Calculations on a surface Pd atom (bonded to H and 9 Pd; level with the adsorbate-free surface's top heavy atom; one of 3 alike) beside reacted HBr (split into Br (on Pd) and H (on Pd)) on adsorbate-free Pd(111) (adsorbate coverage of 0.95 per nm²) with r2SCAN ΔSCF on r2SCAN+rVV10 geometries (remark: other products may be lower) yield a Pd 3d5/2 binding energy (referenced to the Fermi level, calibrated to one measured line) of 335.07 eV, a Pd 3d5/2 chemical shift referenced to the substrate's own Pd 3d5/2 line of -0.02 eV, an initial-state Pd 3d5/2 chemical shift referenced to the substrate signal of -0.28 eV and a final-state (screening) contribution to the Pd 3d5/2 binding energy shift from the substrate line of 0.26 eV.